Simulation summary

monoclinic cesium azide(201) slab (C2/m) by r²SCAN+rVV10 → surface energy γ 0.3 J m⁻²
trigonal AgHg(0001) slab (P$\bar{3}$m1) by r2SCAN meta-GGA → surface energy γ 0.3 J m⁻²
ZrSbH (P4/nmm), (001) surface by r²SCAN+rVV10 → surface energy γ 0.8 J m⁻²
NiGe2 (Fm-3m), (331) surface, no spin by r²SCAN+rVV10 → surface energy γ 1.1 J m⁻²
cubic LiPtInSn(110) slab (F$\bar{4}$3m) by r²SCAN+rVV10 → surface energy γ 0.6 J m⁻²
BaNiP (P63/mmc), (11-20) surface, no spin by DFT (PBE) → surface energy γ 0.7 J m⁻²
trigonal MgCd$_2$I$_6$(10$\bar{1}$2) slab (P$\bar{3}$1m) by r²SCAN+rVV10 → surface energy γ 0.2 J m⁻²
cubic SrLaIr(111) slab (F$\bar{4}$3m) by DFT (PBE) → surface energy γ 0.5 J m⁻²
cubic LaIr$_2$(111) slab (Fd$\bar{3}$m), differently terminated by r2SCAN meta-GGA → surface energy γ 1.8 J m⁻²
cubic niobium(110) slab (Im$\bar{3}$m) by DFT (PBE) → surface energy γ 2.1 J m⁻² [expt.: Nb (Im-3m): mean surface energy = 2.1 J/m² (high temperature, near melting point)]
orthorhombic CrTh$_2$N$_3$(110) slab (Immm) by r²SCAN+rVV10 → surface energy γ 1.9 J m⁻²
hexagonal BaYGa$_4$(0001) slab (P6/mmm) by DFT (PBE) → surface energy γ 0.8 J m⁻²